Calculated properties

one Re adatom on free-standing monolayer 1T-PtSe2 with one Pt vacancy | rev-vdW-DF2 on r2SCAN+rVV10 geometries (remark: the same calculation in r2SCAN+rVV10 missed its lab check; the top is a crossing of two electronic states) | transition-state energy for penetration relative to the free atom -3.56 eV
a-InGaZnO4 (6.9 OH/nm²), band of the bend of OH bonded to Ga (the lower in wavenumber of 2 such; one mode per cell) at the reacting site before the step O-H* + WF6 → O-WF5* + HF, simulation cell of 1.2 nm² | PBEsol (remark: not checked against measurements; one small patch, and a learned potential made the glass; rough, from few k-points) | sum of the two in-plane components of the infrared intensity per cell 87 km/mol
reaction Ru(PhEt)* + O* → Ru* + cyclo[C(CH2CH3)CH(O)CHCHCHCH]* on Ru(10-15), PhEt: ethylbenzene | harmonic transition-state theory on RPBE//rev-vdW-DF2 (remark: an adsorbate's ring lies on the surface, and has nearly left its metal; the barrier may be too low, as DFT didn't follow the whole path; a much lower path may exist; only an estimate, as no saddle converged) | log10 of the forward rate coefficient in s⁻¹ per surface site at 200 °C, for unit coverages of the reactants -13.9 | log10 of the forward rate coefficient in s⁻¹ per surface site at 300 °C, for unit coverages of the reactants -8.9 | log10 of the forward rate coefficient in s⁻¹ per surface site at 400 °C, for unit coverages of the reactants -5.5
amorphous In-Ga-Zn-O (In:Ga:Zn = 2:1:3), O atom (bonded to 1 In and 3 Zn at 1.94 to 2.16 Å), melt-quench model no. 3, without defects | r2SCAN with semicore states (remark: such values missed their lab check; a learned potential made the glass; the sign means little, as η is near 1) | ¹⁷O NMR quadrupolar coupling parameter C_Q -1.82 MHz
Si vacancy with 2 N in place of 2 C beside it near the interface of nitrided SiO2 on the polar faces of 4H-SiC, interface 1 of nitrided SiO2 on Si-face 4H-SiC (0001), 3.2 Å into the 4H-SiC | HSE06 (remark: one site in one model; this method missed its lab check) | (-1/-2) charge transition level above the VBM of 4H-SiC 2.20 eV
second transition state of Si-O bond breaking during aqueous etching of SiO2 with H3PO4 (modeled by the Si(OH)3-OSi(OH)3 cluster), 4 further explicit waters, etchant at 1 mol/L, associative path; at this point: Si-O breaks and 4 H transfers | ωB97M-V/SMD//B3LYP-D4 | Si-O WBO (bond to leaving group) 0.39 | central Si atomic charge (IAO) 1.89 e | IAO partial charge of the leaving oxygen atom -0.91 e
first reaction intermediate for OH⁻(aq) cleaving the Si-Si bond of SiH(SiH3)2-SiH3 (a silicon cluster model), 1 further explicit water, etchant at 1 mol/L, associative path; at this point: adduct | ωB97M-V/SMD//B3LYP-D4 | Si-Si WBO (bond to leaving group) 0.97 | central Si atomic charge (IAO) 0.50 e | IAO partial charge of the leaving silicon atom 0.32 e | Wiberg bond index of the newly formed Si–O bond 0.49
monoclinic ZrO2, N_O–Y_Zr, charge +1, at a 3-fold site of O, C1 symmetry, local vibrational mode: the only one, mainly a stretch of O-N | HSE06 at r2SCAN's lattice (remark: its lab check passed, but had no case like this) | harmonic wavenumber 1058 1/cm
w-AlN, vanadium on the aluminum site, charge -1, spin 3/2, about C1 symmetry, nucleus: V with 4 N at 2.06 to 2.11 Å, part of the defect and with the most spin | DD-PBE0 on HSE06 geometries (remark: transition-metal guests' couplings missed their lab check; the orbital term is left out, and may be large) | ⁵¹V isotropic HFCC -88.3 MHz | A_dip(⁵¹V) (A∥ = A_iso + 2A_dip) 10.3 MHz
bixbyite Sc2O3, N_O–H_i, charge 0, atom: Sc with 5 O at 2.11 to 2.14 Å, 1 N at 2.14 Å and 1 H at 2.18 Å, 2.1 Å from the defect | r2SCAN | Sc Bader charge q (ground state) 2.03 e | Sc Bader charge variation ΔQ with respect to the perfect lattice -0.04 e
SiF3–CH2NH2 molecule in water, reactant state, dash marks the bond to be attacked | ωB97M-V/SMD//B3LYP-D4 | Si-C WBO (bond to leaving group) 0.82 | central Si atomic charge (IAO) 2.04 e | IAO partial charge of the leaving carbon atom -0.60 e | HOMO energy -9.633 eV | ε_LUMO (orbital may be diffuse) 0.890 eV
monoclinic Ga2O3, point defect Ti_Ga, charge 0, spin 1/2, on the Ga site with 6 O at a mean 2.00 Å, about Cs symmetry, nucleus: Ga with 4 O at 1.83 to 1.86 Å, 3.45 Å from the atom with the most spin, mean of 2 alike | DD-PBE0 on HSE06 geometries (remark: rough, as it's sensitive to the k-mesh; the isotropic part lacks core polarization) | A_iso(⁶⁹Ga) 8.51 MHz | axial hyperfine coupling constant b of ⁶⁹Ga (with A∥ = a + 2b) 0.59 MHz